## Cd5SeTe4 (space group R3m), (11-20) face, 9.2-Å-thick slab
GGA-PBE results
E_vac − E_VBM: 5.39 eV

## Fe2CoNi (space group P4/mmm), (110) surface, 6.1 Å film
GGA-PBEsol results
average nearest-neighbor distance: 2.386 angstrom
film thickness (nucleus to nucleus): 4.150 angstrom
shortest nearest-neighbor distance: 2.334 angstrom

## Mo2S3Te (space group Cm)
PBE+D3(BJ) results
ΔE_f: -0.82 eV atom⁻¹

## Nb2AsP (space group Imm2), (010) face, 3.4-Å-thick slab
PW91 results
E_vac − E_VBM: 4.89 eV